Computed values

compound  symmetry  case  method  result
LiHf3Re2  P4/nmm  -  r²SCAN+rVV10  work of adhesion to sapphire(0001) (r2SCAN+rVV10) 2.18 J/m²
Zr3P  Cmcm, #63  -  r²SCAN+rVV10  work of adhesion to sapphire(0001) (r2SCAN+rVV10) 1.98 J/m²; interfacial energy with sapphire(0001) (r2SCAN+rVV10) 2.13 J/m²; wetting ratio Wa/Wc on α-Al₂O₃(0001) from r2SCAN with rVV10 dispersion 0.50
Be3Ta2Ge  P6_3/mmc, #194  partner: sapphire(0001)  r²SCAN+rVV10  work of adhesion to sapphire(0001) (r2SCAN+rVV10) 2.60 J/m²; wetting ratio Wa/Wc on α-Al₂O₃(0001) from r2SCAN with rVV10 dispersion 0.49
gamma-AlTi  P4/mmm, #123  partner: sapphire(0001)  r²SCAN+rVV10  work of adhesion to sapphire(0001) (r2SCAN+rVV10) 1.52 J/m²